LDA predicts that GeLi2PbSe4 (I-42m) has an average volume per atom of 22.5 A^3/atom.
LDA predicts that hafnium titanium selenide (HfTi2Se6) (P-31m) has an average volume per atom of 20.9 A^3/atom.
r2SCAN0 predicts that C2SiZr (P3m1) (-2.4% biaxial strain in the (0001) plane) has a calculated lowest direct bandgap of 1.777 eV.
SCAN+rVV10 gives elemental rhodium (Rh) an electronic density of states near the Fermi level (within about 0.4 eV) of 1.267 states/eV per atom.
r2SCAN predicts that the Ni-Co-Cu compound Ni3Co2Cu (P-3m1) has a calculated energy band gap of 0.00 eV.
HSE06 predicts that ordered Mg0.5Zn0.5S (Pna21) (-0.5% biaxial strain in the (001) plane) has a calculated lowest direct bandgap of 4.045 eV.
SevenNet-0 (machine-learned potential) gives zinc tin silicide (Zn5SnSi) (P4/mmm) an average volume per atom of 18.4 A^3/atom.
Hartree-Fock predicts that potassium silver iridium chloride (K2AgIrCl6) (P-3m1) (+0.5% uniaxial strain along [1-100]) has a wavenumber of the lowest-lying optical phonon at the Brillouin zone centre (negative if imaginary) of -47.40 cm⁻¹.